Within PBEsol ΔSCF on r2SCAN geometries, a Be-for-B substitution complexed with a N vacancy in c-boron nitride (charge 0, atom: B with 3 N at 1.53 Å, 1.6 Å from the defect) (remark: such values missed their lab check, which had only other elements) is found to have a B 1s core-level shift relative to the perfect crystal of -0.28 eV.
A B-for-C substitution complexed with a B-for-Si substitution in 4H-carborundum (4H polytype, charge 0, on the C site with 4 Si at 1.89 Å and the Si site with 4 C at 1.89 to 1.90 Å, atom: B with 3 Si at 1.92 Å, part of the defect) was studied in r2SCAN ΔSCF (remark: such values missed their lab check, which had only other elements), where its B 1s binding energy minus that of boron substituting for silicon in charge state -1 equals -1.62 eV, its initial-state contribution to the B 1s core-level shift relative to substitutional B on the Si site in charge state -1 equals -1.10 eV and its final-state contribution to the B 1s core-level shift relative to B on the Si site in charge state -1 equals -0.52 eV.
Within HSE06 ΔSCF on r2SCAN geometries, a B-for-Be substitution complexed with an O vacancy in wurtzite beryllium monoxide [P6_3mc] (charge +1, atom: B with 3 O at 1.53 Å, part of the defect) (remark: such values missed their lab check, which had only other elements) is found to have a B 1s binding energy minus that of boron substituting for beryllium in charge state +1 of -1.87 eV.
A B atom (in BF2; bonded to 2 F, and to Ge of the surface) of reacted BF3 (split into BF2 (on Ge) and F (on Si)) on bare Si0.5Ge0.5(100), with buckled dimers (p(2×2)) (coverage 0.82 per nm²) was studied in PBEsol ΔSCF on r2SCAN+rVV10 geometries (remark: not checked against measurements; one random arrangement of the alloy; other products may be lower; less sure, as electrons probably drifted into a level that the hole pulls down), where its XPS chemical shift of B 1s vs. B bonded to 3 F in BF3(g) equals -5.23 eV.
Within HSE06 ΔSCF on r2SCAN geometries, a B-for-Al substitution complexed with a Sc-for-Al substitution in 2H-aluminium nitride (charge 0, atom: B with 4 N at 1.62 to 1.72 Å, part of the defect) (remark: such values missed their lab check, which had only other elements) is found to have a B 1s binding energy minus that of boron substituting for aluminum in charge state 0 of -0.08 eV.
A B atom (in B2H5; bonded to 4 H and B) of the adsorbed product of the step B2H6 → H* + B2H5* (B2H6 dissociates at its B-H bond) on clean Cu(111) (at a coverage of 1.14/nm²) was studied in RPBE ΔSCF on r2SCAN+rVV10 geometries (remark: not checked against measurements; the product may have lower forms), where its B 1s binding energy shift with respect to B bound to 4 H and another B in gaseous B2H6 (adsorbate-free surface's work function added) equals -3.34 eV.
A B atom (bonded to 3 C, and to Si of the surface) of intact adsorbed BMe3 on bare C54-phase TiSi2(001) (at a coverage of 0.64/nm²) was studied in r2SCAN ΔSCF on r2SCAN+rVV10 geometries (remark: not checked against measurements; the thin slab distorts; the surface is metastable, as it has a lower form; a bond of the surface opens), where its core-level B 1s binding-energy shift (relative to B bonded to 3 C in gaseous BMe3, after adding the adsorbate-free surface's work function) equals -3.71 eV, its initial-state part of the B 1s shift (relative to B bonded to 3 C in gaseous BMe3, after adding the adsorbate-free surface's work function) equals 0.03 eV and its final-state (screening) part of the B 1s shift (relative to B bonded to 3 C in gaseous BMe3, after adding the adsorbate-free surface's work function) equals -3.74 eV.
A B atom (in B2H4; bonded to 2 H and B, and to 3 Ta of the surface; one of 2 alike) of reacted B2H6 (split into 2 × BH2 (on Ta) and 2 × H (on Ta)) on bare Ta(110) (coverage 0.81 per nm²) was studied in RPBE ΔSCF on r2SCAN+rVV10 geometries (remark: not checked against measurements; other products may be lower), where its B 1s binding energy shift with respect to B bound to 4 H and another B in gaseous B2H6 (adsorbate-free surface's work function added) equals -4.30 eV.